Simulation summary

## dissociation of adsorbed CH3CH(CH3)NC(CH3)NC(CH2)CH3 into adsorbed CH3CH(CH3)NC(CH3)NC(CH2)CH2 and H on Cu(111)
rev-vdW-DF2 results
transition-state C–H bond length for the bond being broken: 1.64 Å
magnitude of the TS imaginary frequency with the slab atoms held fixed: 1062 cm⁻¹
net adsorbate charge at the transition state from Bader analysis: -0.67 e
ΔE_ZPE‡ for the forward reaction: -0.20 eV